DFT results

Fe2PdPt (space group P3m1)
functional: r2SCAN meta-GGA
magnetic moment per atom: 1.65 μ_B/atom

LaRh2InPb (space group I4mm, No. 107)
functional: MACE-MPA-0 (machine-learned potential)
lowest zone-centre optic mode frequency (negative when imaginary): 32.38 1/cm

Cd3ZnTe2Se2 (space group Cmm2, No. 35), under uniaxial strain of +0.75% in the [010] direction
functional: DFT-LDA
a-axis lattice constant: 8.628 Å
cell parameter along the b axis: 8.756 Å
cell parameter along the c axis: 6.066 Å
density ρ: 5.912 g/cc
average nearest-neighbor distance: 2.560 Å
min. Cd–1NN distance: 2.632 Å

Ti2V2Si3Ge (space group Pmm2), +3% uniaxial strain along [001]
functional: DFT (PBEsol)
atomic volume: 13.8 Å3/atom

TiPtP2Cl2 (space group P2/m, No. 10)
functional: DFT (PBE)
atomic volume: 20.2 Å3/atom

Mg2GePBr3 (space group P4/mmm, No. 123)
functional: PET-OMAD-S (machine-learned potential)
arithmetic mean of the Voigt and Reuss shear moduli: 28.60 GPa
E_VRH: 72.14 GPa
elastic constant C11: 107.9 GPa
elastic constant C12: 24.29 GPa
elastic constant C13: 21.34 GPa
elastic constant C33: 103.7 GPa

VSi5C6 (space group P3m1, No. 156), AFM stacking of FM (0001) layers
functional: DFT (PBEsol)
magnetic moment per atom: 0.00 μ_B/atom

Cu2WS4 (space group P-42m)
functional: PET-OMAD-S+D3(BJ) (machine-learned potential)
atomic volume: 19.5 Å3/atom

NbSi (space group Cmmm)
functional: optB88-vdW
electronic density of states near the Fermi level (within about 0.2 eV): 0.551 states/eV per atom
⟨v_F⟩: 6.986 10⁵ m/s

BaSrFeBiO6 (space group F-43m, No. 216), external pressure of 8 GPa
functional: HSE06 hybrid DFT
remark: not the ground state
magnetic moment per atom: 0.32 μ_B/atom

Ba2ZrSnO6 (space group P4/mmm), +1.5% uniaxial strain along [001]
functional: rigid-ion Morse (force field)
strain energy E_s: 2.628 meV/atom
σ_uniaxial (tensile > 0): 3.804 GPa

LiSi (space group Immm, No. 71)
functional: SCAN
electronic density of states near the Fermi level (within about 0.2 eV): 0.159 states/eV per atom
⟨v_F⟩: 6.786 10⁵ m/s

HgZnSSe (space group R3m), +1.5% biaxial strain in the (0001) plane
functional: PET-OMat-S (machine-learned potential)
strain energy E_s: 3.429 meV/atom
mean in-plane stress (negative in compression): 1.392 GPa

In4Al2As5Sb (space group P1, No. 1)
functional: HSE06 hybrid DFT
computed lowest direct band-gap energy E_dir: 0.519 eV

CrOBr, two-dimensional crystal, +3% in-plane biaxial strain
functional: DFT (PBEsol)
E_vac − E_VBM: 5.41 eV

PbHfO3 (space group I4/m, No. 87)
functional: MACE-MPA-0 (machine-learned potential)
ΔE_f: -2.69 eV atom⁻¹

CdSeMoO6, two-dimensional crystal, -3% in-plane biaxial strain
functional: rSCAN
conduction band minimum below the vacuum level: 5.18 eV

LiMnO2 (space group P2/c, No. 13), external pressure of 2 GPa
functional: DFT (PBE)
magnetic moment per atom: 0.00 μ_B/atom

Ge4SSe3 (space group Pm, No. 6)
functional: rev-vdW-DF2
atomic volume: 23.0 Å3/atom

Fe3Co3Pt2 (space group Pmmm, No. 47), under uniaxial strain of +1.5% in the [100] direction
functional: DFT (PBEsol)
electronic density of states near the Fermi level (within about 0.2 eV): 0.996 states/eV per atom
electron spin polarization in an energy window around E_F: -56.11 %
maximum site-projected spin moment: 2.779 Bohr magnetons
strain energy E_s: 1.314 meV/atom

PtFe3 (space group P2/m)
functional: DFT (PBE)
avg. NN distance at the Fe site (14 neighbors): 2.740 Å

Zr3Mo2N5 (space group R-3m, No. 166)
functional: DFT (PBEsol)
electronic density of states near the Fermi level (within about 0.2 eV): 0.491 states/eV per atom

Ga2NAs (space group Pm)
functional: DFT-LDA
electronic density of states near the Fermi level (within about 0.4 eV): 0.095 states/eV per atom

TiPtSe4 (space group P-3m1)
functional: PBE+D3(BJ)
density ρ: 7.476 g/cc
average nearest-neighbor distance: 2.537 Å
a-axis lattice constant: 3.638 Å
cell parameter along the c axis: 10.83 Å
avg. NN distance at the Ti site (6 neighbors): 2.576 Å